Formula  Symmetry  Case  Theory  Remark  Result
Sr3GeO5  No. 215  Vac_Ge⁰, 36-atom cell  HSE06  -  mean radial displacement of the defect's first coordination shell (positive outward) 0.357 angstrom; largest displacement of a host atom 0.357 angstrom
Nb5Ir4Rh  No. 123  Pd_Rh, 1 in 4  r²SCAN  -  density of states within about 0.4 eV of the Fermi energy 0.773 states/eV per atom
La2Rh3AuSb4  No. 21  Zr_La, 1 in 6  HSE06  -  substitution energy 2.7 eV
Ta2WMo3N4  No. 99  -  PBEsol  -  C33 583.1 GPa; C44 154.7 GPa; Poisson's ratio ν_H in the Hill approximation 0.274; polycrystalline longitudinal elastic wave velocity v_l 6.715 km s⁻¹; polycrystalline transverse sound velocity 3.748 km s⁻¹; Debye temperature Θ_D from the average sound velocity 554.4 K
Cd5S3Te2  No. 160  Cl_S (site 2 of 3), 1 in 12  r²SCAN  doubtful  substitution energy 0.4 eV
ScPt2Zn  No. 139  Zn_Sc⁰, 32-atom cell  r²SCAN  -  density of states within about 0.4 eV of the Fermi energy 0.280 states/eV per atom
LaRu2Si2N(100) surface  No. 139  6.1 Å film  PBEsol  -  computed E_g 0.0 eV
Cu2HgGeS3Se  No. 8  -  HSE06  -  computed largest gap near E_F 1.022 eV; computed energy separation between the highest filled and lowest empty states 1.022 eV
CaMgAgGa  F-43m  (110) surface, 9.8 Å film  r²SCAN  doubtful  density of states within about 0.2 eV of the Fermi energy 0.347 states/eV per atom
Sc2Cu2Sn(100) surface  No. 127  3.5 Å film  r2SCAN+SOC  -  surface energy 1.5 J/m2
RhPt3In  -  (001)-oriented slab, about 8 Å thick ({110} on the underlying tetragonal axes), with Al for the outermost In  r²SCAN  -  workfunction 5.2 eV
SrRu2SiP  I4mm  neutral O interstitial, 25-atom cell, from the pure elements  r²SCAN  -  ΔE_f -3.6 eV
MgMnRhPt  -  (110)-oriented slab, about 9 Å thick  WC  -  workfunction 4.2 eV
ZrNi3Ge2  No. 194  Hf_Zr, 1 in 6  OFR2  doubtful: it includes the strain energy of another functional's geometry  substitution energy 0.3 eV
ScSbS3  No. 11  2D sheet, 1 layer  rev-vdW-DF2  -  EA 5.0 eV
Hf3ZrIr4Sb4  No. 111  -  r²SCAN  -  density of states within about 0.4 eV of the Fermi energy 0.241 states/eV per atom; G_VRH 67.92 GPa; Young's modulus E in the Hill approximation 177.6 GPa; C11 254.4 GPa; C12 105.5 GPa; C13 104.8 GPa
Ba5Pt2In  No. 69  Ge_In, 1 in 4  r²SCAN  -  cell parameter a 12.12 angstrom; b-axis length 12.14 angstrom; unit-cell edge length c 16.09 angstrom; mean dopant-site bond length (CN = 10) 3.695 angstrom; atomic volume change ΔΩ/Ω_0 -1.570 %
HfInSe2  R3m  -  r²SCAN  -  density of states within about 0.4 eV of the Fermi energy 0.410 states/eV per atom
yttrium monocarbide(010) surface  No. 12  5.2 Å film  SevenNet-l3i5 (machine-learned potential)  -  surface energy 0.9 J/m2
Cs2AgNbSe4  Fddd  W substituting for Nb, 1 in 4  PET-OMat-S (machine-learned potential)  -  substitution energy 1.9 eV
Ag3Cu2NiSn2  No. 115  Au_Ni, 1 in 4  r²SCAN  -  substitution energy -0.3 eV
L21 Co2FeSi  -  Pd_Si, 1 in 8  PBEsol  doubtful: two programs disagree under PBEsol  density of states within about 0.4 eV of the Fermi energy 0.958 states/eV per atom
Pd3ZnIn2  P4/mmm  (101) surface, 6.0 Å film  PBEsol  -  density of states within about 0.2 eV of the Fermi energy 0.472 states/eV per atom
CsLi2BiBr6  R-3  Na substituting for Li, 1 in 6  HSE06  doubtful: it includes the strain energy of another functional's geometry  substitution energy -0.1 eV